{"compound": "cubic RbPbRhF₆", "space_group": "F4̄3m, No. 216", "method": "PBEsol", "formation energy [eV per atom]": -2.11}
{"compound": "tetragonal LuRu₂GeSi", "space_group": "I4mm, No. 107", "method": "SevenNet-0 (machine-learned potential)", "lowest optical phonon at the zone centre (negative if imaginary) [cm⁻¹]": 55.63}